{"formula": "Sr3Zr2O7", "sg": "I4/mmm", "xc": "PBEsol", "calculated band gap [eV]": 3.1}
{"formula": "Ga4AlP5", "sg": "R3m", "case": "+6.75% shear strain between [11-20] and [1-100]", "xc": "LAK", "calculated band gap [eV]": 1.7}
{"formula": "SnReSTe3", "sg": "P3m1", "case": "under 2 GPa", "xc": "r2SCAN+rVV10", "calculated band gap [eV]": 0.0}
{"formula": "Sc2GaAlO6", "sg": "R3", "case": "+3% (0001) biaxial strain", "xc": "HSEsol", "calculated band gap [eV]": 5.9}